* Ta2N in P-31m, Na migration by the vacancy mechanism, on Ta's site, paired with a vacancy of Ta, rich limits set by the pure elements or spontaneous vacancies, ignoring other compounds: PBEsol on r2SCAN geometries (remark: the same calculation in r2SCAN missed its lab check; diffusion in real samples may be far faster) activation energy of diffusion with equilibrium vacancies, Ta-rich 6.58 eV, activation energy of diffusion with equilibrium vacancies, N-rich 4.99 eV
* Mo3Si in Pm-3n, tungsten diffusion via vacancies, Mo-site species + V_Mo pair, chemical-potential range cut off by elemental precipitation or spontaneous vacancies, stability against other compounds not imposed: optB86b-vdW on r2SCAN geometries (remark: the same calculation in r2SCAN missed its lab check; an upper bound; diffusion in real samples may be far faster) activation energy of diffusion with equilibrium vacancies, Mo-rich 5.20 eV, activation energy of diffusion with equilibrium vacancies, Si-rich 4.79 eV
* AlRh in Pm-3m, nickel diffusion via vacancies, Al-site species + V_Al pair, chemical-potential range cut off by elemental precipitation or spontaneous vacancies, stability against other compounds not imposed: optB86b-vdW on r2SCAN geometries (remark: the same calculation in r2SCAN missed its lab check; diffusion in real samples may be far faster) activation energy of diffusion with equilibrium vacancies, Rh-rich 2.89 eV, activation energy of diffusion with equilibrium vacancies, Al-rich 4.62 eV
* RuSi in Pm-3m, cobalt diffusion via vacancies, Si-site species + V_Si pair, chemical-potential range cut off by elemental precipitation or spontaneous vacancies, stability against other compounds not imposed: RPBE on r2SCAN geometries (remark: the same calculation in r2SCAN missed its lab check; a structure wasn't relaxed in its final electronic state; may not be converged with the cell's size; diffusion in real samples may be far faster) activation energy of diffusion with equilibrium vacancies, Ru-rich 2.75 eV, activation energy of diffusion with equilibrium vacancies, Si-rich 3.22 eV
* CoSi2 in Fm-3m, nickel diffusion via vacancies, starting pair Ni_Si–V_Si, lowest pair with Ni at Co's site, elemental or spontaneous-vacancy rich limits, no competing compounds: PBEsol on r2SCAN geometries (remark: the same calculation in r2SCAN missed its lab check; an upper bound; a lower path may be missing; diffusion in real samples may be far faster) activation energy of diffusion with equilibrium vacancies, Co-rich 3.08 eV, activation energy of diffusion with equilibrium vacancies, Si-rich 3.95 eV
* W in Pm-3n, Os migration by the vacancy mechanism, on W's site, paired with a vacancy of W: DFT (r2SCAN) (remark: this method missed its lab check on differences between solutes) diffusion activation energy at the equilibrium vacancy concentration 7.19 eV, extrinsic diffusion activation energy (fixed vacancy concentration) 3.42 eV
* NTi2 in P42/mnm, palladium diffusion via vacancies, Ti-site species + V_Ti pair, chemical-potential range cut off by elemental precipitation or spontaneous vacancies, stability against other compounds not imposed: optB86b-vdW on r2SCAN geometries (remark: the same calculation in r2SCAN missed its lab check; diffusion in real samples may be far faster) activation energy of diffusion with equilibrium vacancies, Ti-rich 5.61 eV, activation energy of diffusion with equilibrium vacancies, N-rich 3.43 eV
* NbSi2 in P6222, vacancy-mediated silicon self-diffusion, self-diffusion, μ limits set by elemental reference phases or by vacancy formation energy reaching zero, no competing compounds included: optB86b-vdW on r2SCAN geometries (remark: the same calculation in r2SCAN missed its lab check; diffusion in real samples may be far faster) activation energy of diffusion with equilibrium vacancies, Nb-rich 2.29 eV, activation energy of diffusion with equilibrium vacancies, Si-rich 3.08 eV
* B2Hf in P6/mmm, iron diffusion via vacancies, Hf-site species + V_Hf pair, chemical-potential range cut off by elemental precipitation or spontaneous vacancies, stability against other compounds not imposed: PBEsol on r2SCAN geometries (remark: the same calculation in r2SCAN missed its lab check; may not be converged with the cell's size; an upper bound; diffusion in real samples may be far faster) activation energy of diffusion with equilibrium vacancies, Hf-rich 10.25 eV, activation energy of diffusion with equilibrium vacancies, B-rich 7.02 eV
* Al3Nb in I4/mmm, magnesium diffusion via vacancies, Al-site species + V_Al pair, chemical-potential range cut off by elemental precipitation or spontaneous vacancies, stability against other compounds not imposed: optB86b-vdW on r2SCAN geometries (remark: the same calculation in r2SCAN missed its lab check; diffusion in real samples may be far faster) activation energy of diffusion with equilibrium vacancies, Nb-rich 2.60 eV, activation energy of diffusion with equilibrium vacancies, Al-rich 3.16 eV
* Al2Pt in Fm-3m, rhodium diffusion via vacancies, Al-site species + V_Al pair, chemical-potential range cut off by elemental precipitation or spontaneous vacancies, stability against other compounds not imposed: DFT (r2SCAN) (remark: this method missed its lab check; diffusion in real samples may be far faster) activation energy of diffusion with equilibrium vacancies, Pt-rich 2.25 eV, activation energy of diffusion with equilibrium vacancies, Al-rich 3.70 eV
* Al3Ru2 in I4/mmm, beryllium diffusion via vacancies, Al-site species + V_Al pair, chemical-potential range cut off by elemental precipitation or spontaneous vacancies, stability against other compounds not imposed: RPBE on r2SCAN geometries (remark: the same calculation in r2SCAN missed its lab check; diffusion in real samples may be far faster) activation energy of diffusion with equilibrium vacancies, Ru-rich 2.66 eV, activation energy of diffusion with equilibrium vacancies, Al-rich 3.78 eV
* MoP in P-6m2, manganese diffusion via vacancies, Mo-site species + V_Mo pair, chemical-potential range cut off by elemental precipitation or spontaneous vacancies, stability against other compounds not imposed: DFT (r2SCAN) (remark: this method missed its lab check; diffusion in real samples may be far faster) activation energy of diffusion with equilibrium vacancies, Mo-rich 6.04 eV, activation energy of diffusion with equilibrium vacancies, P-rich 4.63 eV
* AlNTi2 in P63/mmc, gold diffusion via vacancies, on the Al sublattice, in a pair with one Al vacancy: optB86b-vdW on r2SCAN geometries (remark: the same calculation in r2SCAN missed its lab check; diffusion in real samples may be far faster) activation energy for diffusion including the vacancy formation energy relative to bulk aluminum 3.86 eV
* SiTi in Pnma, hafnium diffusion via vacancies, substituting for Ti, with an Ti vacancy partner, cell setting b < c < a, rich conditions bounded by the elemental phases or by spontaneous vacancy formation, other compounds neglected: optB86b-vdW on r2SCAN geometries (remark: the same calculation in r2SCAN missed its lab check; diffusion in real samples may be far faster) activation energy of diffusion with equilibrium vacancies, Ti-rich 6.64 eV, activation energy of diffusion with equilibrium vacancies, Si-rich 5.09 eV
* Os in P63/mmc, lanthanum diffusion via vacancies, on the Os sublattice, in a pair with one Os vacancy: PBEsol on r2SCAN geometries (remark: the same calculation in r2SCAN missed its lab check on differences between solutes; may not be converged with the cell's size) diffusion activation energy at the equilibrium vacancy concentration 4.99 eV, extrinsic diffusion activation energy (fixed vacancy concentration) 1.51 eV
* Re in P63/mmc, cadmium diffusion via vacancies, on the Re sublattice, in a pair with one Re vacancy: DFT (r2SCAN) (remark: this method missed its lab check on differences between solutes) diffusion activation energy at the equilibrium vacancy concentration 4.74 eV, extrinsic diffusion activation energy (fixed vacancy concentration) 1.48 eV
* Ni3Si in Pm-3m, zinc diffusion via vacancies, Ni-site species + V_Ni pair, chemical-potential range cut off by elemental precipitation or spontaneous vacancies, stability against other compounds not imposed: DFT (r2SCAN) (remark: this method missed its lab check; an upper bound; diffusion in real samples may be far faster) activation energy of diffusion with equilibrium vacancies, Ni-rich 2.53 eV, activation energy of diffusion with equilibrium vacancies, Si-rich 1.95 eV
* Si2W in I4/mmm, palladium diffusion via vacancies, W-site species + V_W pair, chemical-potential range cut off by elemental precipitation or spontaneous vacancies, stability against other compounds not imposed: DFT (r2SCAN) (remark: this method missed its lab check; may not be converged with the cell's size; an upper bound; diffusion in real samples may be far faster) activation energy of diffusion with equilibrium vacancies, W-rich 9.82 eV, activation energy of diffusion with equilibrium vacancies, Si-rich 8.89 eV
* Al2Au in Fm-3m, indium diffusion via vacancies, Al-site species + V_Al pair, chemical-potential range cut off by elemental precipitation or spontaneous vacancies, stability against other compounds not imposed: RPBE on r2SCAN geometries (remark: the same calculation in r2SCAN missed its lab check; diffusion in real samples may be far faster) activation energy of diffusion with equilibrium vacancies, Au-rich 1.54 eV, activation energy of diffusion with equilibrium vacancies, Al-rich 2.17 eV
* CTa in Fm-3m, lanthanum diffusion via vacancies, Ta-site species + V_Ta pair, chemical-potential range cut off by elemental precipitation or spontaneous vacancies, stability against other compounds not imposed: DFT (r2SCAN) (remark: this method missed its lab check; diffusion in real samples may be far faster) activation energy of diffusion with equilibrium vacancies, Ta-rich 7.48 eV, activation energy of diffusion with equilibrium vacancies, C-rich 6.85 eV
* HfN in Fm-3m, bismuth diffusion via vacancies, Hf-site species + V_Hf pair, chemical-potential range cut off by elemental precipitation or spontaneous vacancies, stability against other compounds not imposed: DFT (r2SCAN) (remark: this method missed its lab check; diffusion in real samples may be far faster) activation energy of diffusion with equilibrium vacancies, Hf-rich 4.90 eV, activation energy of diffusion with equilibrium vacancies, N-rich 4.02 eV
* CW in P-6m2, tin diffusion via vacancies, W-site species + V_W pair, chemical-potential range cut off by elemental precipitation or spontaneous vacancies, stability against other compounds not imposed: RPBE on r2SCAN geometries (remark: the same calculation in r2SCAN missed its lab check; diffusion in real samples may be far faster) activation energy of diffusion with equilibrium vacancies, W-rich 9.24 eV, activation energy of diffusion with equilibrium vacancies, C-rich 8.83 eV
* AlCTi2 in P63/mmc, vanadium diffusion via vacancies, begun from V on an Al site and an Al vacancy, lowest pair configuration with V relocated to an Ti site: PBEsol on r2SCAN geometries (remark: the same calculation in r2SCAN missed its lab check; an upper bound; diffusion in real samples may be far faster) activation energy for diffusion including the vacancy formation energy relative to bulk aluminum 3.88 eV
* Si2Zr in Cmcm, molybdenum diffusion via vacancies, Zr-site substitution with a V_Zr partner, c < a < b setting, rich conditions bounded by elemental references or zero vacancy formation energy, other phases neglected: RPBE on r2SCAN geometries (remark: the same calculation in r2SCAN missed its lab check; an upper bound; diffusion in real samples may be far faster) activation energy of diffusion with equilibrium vacancies, Zr-rich 7.13 eV, activation energy of diffusion with equilibrium vacancies, Si-rich 5.47 eV
* C2SiTi3 in P63/mmc, beryllium diffusion via vacancies, on the Si sublattice, in a pair with one Si vacancy: optB86b-vdW on r2SCAN geometries (remark: the same calculation in r2SCAN missed its lab check; diffusion in real samples may be far faster) activation energy for diffusion including the vacancy formation energy relative to bulk silicon 3.13 eV
* Mo3Al in Pm-3n, Ta migration by the vacancy mechanism, on Mo's site, paired with a vacancy of Mo, rich limits set by the pure elements or spontaneous vacancies, ignoring other compounds: RPBE on r2SCAN geometries (remark: the same calculation in r2SCAN missed its lab check; an upper bound; diffusion in real samples may be far faster) activation energy of diffusion with equilibrium vacancies, Mo-rich 6.35 eV, activation energy of diffusion with equilibrium vacancies, Al-rich 6.04 eV
* RuTi in Pm-3m, lanthanum diffusion via vacancies, Ti-site species + V_Ti pair, chemical-potential range cut off by elemental precipitation or spontaneous vacancies, stability against other compounds not imposed: RPBE on r2SCAN geometries (remark: the same calculation in r2SCAN missed its lab check; an upper bound; diffusion in real samples may be far faster) activation energy of diffusion with equilibrium vacancies, Ru-rich 3.91 eV, activation energy of diffusion with equilibrium vacancies, Ti-rich 5.40 eV
* NNb in P-6m2, germanium diffusion via vacancies, N-site species + V_N pair, chemical-potential range cut off by elemental precipitation or spontaneous vacancies, stability against other compounds not imposed: RPBE on r2SCAN geometries (remark: the same calculation in r2SCAN missed its lab check; a structure wasn't relaxed in its final electronic state; diffusion in real samples may be far faster) activation energy of diffusion with equilibrium vacancies, Nb-rich 4.99 eV, activation energy of diffusion with equilibrium vacancies, N-rich 6.90 eV
* CTa2 in P-3m1, osmium diffusion via vacancies, Ta-site species + V_Ta pair, chemical-potential range cut off by elemental precipitation or spontaneous vacancies, stability against other compounds not imposed: PBEsol on r2SCAN geometries (remark: the same calculation in r2SCAN missed its lab check; diffusion in real samples may be far faster) activation energy of diffusion with equilibrium vacancies, Ta-rich 8.56 eV, activation energy of diffusion with equilibrium vacancies, C-rich 7.56 eV
* TaN in P-6m2, Be migration by the vacancy mechanism, on Ta's site, paired with a vacancy of Ta, rich limits set by the pure elements or spontaneous vacancies, ignoring other compounds: optB86b-vdW on r2SCAN geometries (remark: the same calculation in r2SCAN missed its lab check; a structure wasn't relaxed in its final electronic state; diffusion in real samples may be far faster) activation energy of diffusion with equilibrium vacancies, Ta-rich 5.29 eV, activation energy of diffusion with equilibrium vacancies, N-rich 2.63 eV
* CW2 in P-31m, bismuth diffusion via vacancies, W-site species + V_W pair, chemical-potential range cut off by elemental precipitation or spontaneous vacancies, stability against other compounds not imposed: RPBE on r2SCAN geometries (remark: the same calculation in r2SCAN missed its lab check; diffusion in real samples may be far faster) activation energy of diffusion with equilibrium vacancies, W-rich 3.35 eV, activation energy of diffusion with equilibrium vacancies, C-rich 3.30 eV